{"compound": "substrate-free Hf0.5Zr0.5O2 film with a thickness of 8 cation layers, cut parallel to the (011) plane of the polar Pca21 crystal", "system": "polar axis along c, alternating Hf and Zr planes, 3 HCl adsorbed per 37 Å² surface cell on each side", "method": "r2SCAN+rVV10", "remark": "not checked against measurements; it may have no barrier to the lower form; only metastable", "average M–H2O bond length for H2O attached to 1 metal center at the P− surface [angstrom]": 2.25, "avg. Bader partial charge of H2O (bound to 1 cation, negative polar surface) [e]": 0.03}